Calculated properties

* BaTiMnSb2O in Pmmm: GGA-PBEsol longitudinal sound speed in the polycrystalline material 4.209 km s⁻¹, aggregate shear-wave velocity V_S 2.294 km s⁻¹, elastic-constant Debye temperature T_D 273.2 K